First-principles data

AgSn₄Sb₅ (I4/mmm), Sn-site Zn (ZnSn) (site 2 of 2), site fraction 1/20 by r²SCAN (remark: doubtful: the cells may differ in a second way, such as a distortion that only some of them made, so their differences needn't come from the stated change) → lattice constant a 4.301 Å, lattice constant c 29.96 Å, change in volume per atom -0.429 %